1. cubic MgO [#225], chromium replacing magnesium, charge +2, spin 1, about C2h symmetry, nucleus: Cr with 6 O at 1.92 to 1.99 Å, part of the defect and with the most spin: PBEsol on HSE06 geometries spin-up minus spin-down electron count in the atom's Voronoi cell 1.896 electrons
2. SiH(SiH3)F-SiH3 + CH3CO3H + HF in water, oxidation at the Si-Si bond (cluster model of silicon), 3 extra explicit H2O, preassociated etchant at 1 mol/L, multistep oxidation: ωB97M-V/C-PCM//B3LYP-D4 (remark: this method missed its lab check; in ωB97M-V/SMD it lies below a neighboring minimum, so is no barrier from that side) ΔG_TS1 referenced to the separate reactants (Si–O bond making and H transfer, T = 25 °C) 47.0 kJ/mol